Computed values

ZrAgGe (space group I4/mmm, #139)
functional: DFT (PBE)
near-Fermi-level density of states (DOS, window half-width ≈ 0.2 eV): 0.283 states/eV per atom

PbSiCSn (space group Pmm2, #25), -1% uniaxial strain along [010]
functional: r²SCAN+rVV10
near-Fermi-level density of states (DOS, window half-width ≈ 0.2 eV): 0.243 states/eV per atom
mean Fermi velocity ⟨v_F⟩: 9.564 10⁵ m/s

FePtPd₂ (space group Fm3̄m, #225), at 4 GPa
functional: DFT (PBEsol)
near-Fermi-level density of states (DOS, window half-width ≈ 0.2 eV): 0.834 states/eV per atom
mean Fermi velocity ⟨v_F⟩: 3.002 10⁵ m/s
electron spin polarization in an energy window around E_F: -19.11 %
maximum site-projected spin moment: 3.186 μB

ScNbH₂ (space group Pmmm, #47), +1.6% uniaxial strain along [100]
functional: r2SCAN meta-GGA
near-Fermi-level density of states (DOS, window half-width ≈ 0.2 eV): 0.392 states/eV per atom
mean Fermi velocity ⟨v_F⟩: 3.413 10⁵ m/s
E_strain: 1.957 meV per atom
uniaxial stress (+ tensile, − compressive): 3.385 GPa

Ag₂CuAl (space group P6̄m2, #187), at 4 GPa
functional: rev-vdW-DF2
near-Fermi-level density of states (DOS, window half-width ≈ 0.2 eV): 0.204 states/eV per atom

NiB (space group Cmcm)
functional: r2SCAN meta-GGA
near-Fermi-level density of states (DOS, window half-width ≈ 0.2 eV): 0.263 states/eV per atom
mean Fermi velocity ⟨v_F⟩: 5.239 10⁵ m/s

CoCu (space group R3̄m, #166), +1.5% uniaxial strain along [11-20], other dimensions held
functional: DFT (PBE)
near-Fermi-level density of states (DOS, window half-width ≈ 0.2 eV): 0.948 states/eV per atom
mean Fermi velocity ⟨v_F⟩: 3.508 10⁵ m/s
electron spin polarization in an energy window around E_F: -64.36 %
maximum site-projected spin moment: 1.620 μB
E_strain: 2.293 meV per atom
uniaxial stress (+ tensile, − compressive): 4.293 GPa

CsTi2P2 (space group I4/mmm)
functional: DFT (PBEsol)
near-Fermi-level density of states (DOS, window half-width ≈ 0.2 eV): 0.633 states/eV per atom

TiMoN (space group I-4m2)
functional: DFT (PBE)
near-Fermi-level density of states (DOS, window half-width ≈ 0.2 eV): 0.520 states/eV per atom

TiZrN₂ (space group P6̄m2, #187), +2% biaxial strain in the (10-10) plane
functional: DFT-LDA
near-Fermi-level density of states (DOS, window half-width ≈ 0.2 eV): 0.297 states/eV per atom
mean Fermi velocity ⟨v_F⟩: 5.066 10⁵ m/s
E_strain: 15.17 meV per atom
mean biaxial stress (tension positive): 11.56 GPa

rocksalt lanthanum phosphide, on the lattice of LaSe
functional: PBE+D3
remark: doubtful
near-Fermi-level density of states (DOS, window half-width ≈ 0.2 eV): 0.103 states/eV per atom

HfWN (space group P31m, #157), +1.6% biaxial strain in the (11-20) plane
functional: r2SCAN meta-GGA
near-Fermi-level density of states (DOS, window half-width ≈ 0.2 eV): 0.278 states/eV per atom
mean biaxial stress (tension positive): 7.963 GPa

SnMoTe4 (space group P3m1)
functional: r2SCAN meta-GGA
near-Fermi-level density of states (DOS, window half-width ≈ 0.2 eV): 0.579 states/eV per atom

PtNiGeSi (space group P2₁/m, #11), +3% uniaxial strain along [010]
functional: AM05
near-Fermi-level density of states (DOS, window half-width ≈ 0.2 eV): 0.375 states/eV per atom
E_strain: 4.201 meV per atom
uniaxial stress (+ tensile, − compressive): 3.190 GPa

NbReS2Se2 (space group P-6m2), +2% uniaxial strain along [1-100], other dimensions held
functional: SCAN
near-Fermi-level density of states (DOS, window half-width ≈ 0.2 eV): 0.648 states/eV per atom

NiCuAl2 (space group P4/mmm)
functional: revPBE
near-Fermi-level density of states (DOS, window half-width ≈ 0.2 eV): 0.235 states/eV per atom

CuSnO₂ (space group I4mm, #107)
functional: DFT (PBEsol)
near-Fermi-level density of states (DOS, window half-width ≈ 0.2 eV): 0.547 states/eV per atom
mean Fermi velocity ⟨v_F⟩: 3.144 10⁵ m/s

AuLi2AsTe4 (space group P-42m), -0.8% biaxial strain in the (110) plane
functional: DFT (PBEsol)
near-Fermi-level density of states (DOS, window half-width ≈ 0.2 eV): 0.378 states/eV per atom
E_strain: 0.421 meV per atom
mean biaxial stress (tension positive): -0.252 GPa

KAlRu₂O₆ (space group Imm2, #44), -1% biaxial strain in the (001) plane
functional: DFT-LDA
remark: doubtful: the average over energy may be far from the value at the Fermi level itself, and can even change the other way
near-Fermi-level density of states (DOS, window half-width ≈ 0.2 eV): 0.645 states/eV per atom

Pt3Ag (space group Pm-3m), on the lattice of Pt3Zn
functional: r2SCAN meta-GGA
remark: doubtful
near-Fermi-level density of states (DOS, window half-width ≈ 0.2 eV): 0.814 states/eV per atom

Pb₂HfRuO₆ (space group I4/m, #87), +1.2% biaxial strain in the (110) plane
functional: DFT (PBE)
near-Fermi-level density of states (DOS, window half-width ≈ 0.2 eV): 0.289 states/eV per atom
electron spin polarization in an energy window around E_F: -96.92 %
maximum site-projected spin moment: 1.417 μB

La₂NiSiS₆ (space group P4/mmm, #123)
functional: r2SCAN meta-GGA
near-Fermi-level density of states (DOS, window half-width ≈ 0.2 eV): 0.247 states/eV per atom

Sn3Si5 (space group R3m), +1% biaxial strain in the (0001) plane
functional: DFT-LDA
remark: doubtful
near-Fermi-level density of states (DOS, window half-width ≈ 0.2 eV): 0.027 states/eV per atom

SrPd₂BiP (space group I4mm, #107)
functional: r2SCAN meta-GGA
near-Fermi-level density of states (DOS, window half-width ≈ 0.2 eV): 0.424 states/eV per atom

zincblende indium bismuthide, -0.8% biaxial strain in the (110) plane
functional: r2SCAN meta-GGA
remark: doubtful
near-Fermi-level density of states (DOS, window half-width ≈ 0.2 eV): 0.059 states/eV per atom

HfTi3 (space group Imm2), +2.4% uniaxial strain along [100], other dimensions held
functional: DFT (PBEsol)
near-Fermi-level density of states (DOS, window half-width ≈ 0.2 eV): 1.112 states/eV per atom
mean Fermi velocity ⟨v_F⟩: 2.567 10⁵ m/s
E_strain: 5.425 meV per atom
uniaxial stress (+ tensile, − compressive): 3.747 GPa

manganese phosphide (MnP) (space group Pnma, #62)
functional: LDA (VWN)
remark: doubtful: the cells may be in different spin or electronic states, so their differences needn't come from the stated change
near-Fermi-level density of states (DOS, window half-width ≈ 0.2 eV): 1.067 states/eV per atom

CoNi₃GeSi₃ (space group Pm, #6), +2% biaxial strain in the (001) plane
functional: DFT-LDA
remark: doubtful: the average over energy may be far from the value at the Fermi level itself, and can even change the other way
near-Fermi-level density of states (DOS, window half-width ≈ 0.2 eV): 0.295 states/eV per atom

SiPbN₂F₂ (space group Cmmm, #65)
functional: r²SCAN+D3(BJ)
near-Fermi-level density of states (DOS, window half-width ≈ 0.2 eV): 0.296 states/eV per atom

LiLaRu₂O₆ (space group P4/mmm, #123), at 20 GPa
functional: DFT (PBE)
near-Fermi-level density of states (DOS, window half-width ≈ 0.2 eV): 0.650 states/eV per atom

ThSbTe (space group P4/nmm, #129), +2% biaxial strain in the (100) plane, other dimensions held
functional: DFT (PBEsol)
remark: doubtful
near-Fermi-level density of states (DOS, window half-width ≈ 0.2 eV): 0.505 states/eV per atom

TaNbAsP (space group Imm2)
functional: TPSS
near-Fermi-level density of states (DOS, window half-width ≈ 0.2 eV): 0.147 states/eV per atom